First-principles data

| Formula | Space group | Method | Calculated band gap [eV] |
|---|---|---|---|
| Fe₄Al₃ | I4/mmm | r2SCAN meta-GGA | 0.00 |